Calculated properties

When the (010) surface of SnSiO4 in Pc (16.0 Å film) is calculated with r2SCAN, the E_vac − E_VBM is 8.7 eV. When the (11-20) surface plane of AsGaInSb in R3m (8.8 Å thick) is calculated with PBE, the E_vac − E_VBM is 4.7 eV. We ran r2SCAN on a (110) film of cadmium oxide (ca. 9 Å thick, outermost cadmium exchanged for nickel) (remark: doubtful) and found that its E_vac − E_VBM is 5.4 eV. We ran PBE on the (10-11) surface plane of rubidium carbonate in P63/mcm (4.1 Å thick) and found that its E_vac − E_VBM is 3.4 eV. When the (11-20) surface of CdSiCTe in R3m (7.8 Å film) is calculated with r2SCAN, the E_vac − E_VBM is 5.2 eV. When the (110) surface plane of chalcopyrite silver indium sulfide in I-42d (4.1 Å thick) is calculated with HSE06@PBE, the E_vac − E_VBM is 6.8 eV. We ran PBE on the (11-20) surface plane of AsGaInP in P3m1 (4.1 Å thick) and found that its E_vac − E_VBM is 5.5 eV. We ran PBE0@PBE on the (10-10) surface plane of Ca2F6Pb in P-3m1 (6.8 Å thick) and found that its E_vac − E_VBM is 8.3 eV. We ran vdW-DF-cx on the (11-20) surface of Li2NbBiO6 in R-3 (10.4 Å film) and found that its E_vac − E_VBM is 7.1 eV. When the (110) surface plane of BrCs2I in P4/mmm (9.3 Å thick) is calculated with PBE, the E_vac − E_VBM is 5.0 eV. We ran PBE on a sheet of Pt2Se6Sn in C2/m (1 ML) and found that its E_vac − E_VBM is 5.4 eV. When the (010) surface plane of Ga3InN4 in Cm (5.0 Å thick) is calculated with r2SCAN, the E_vac − E_VBM is 5.6 eV.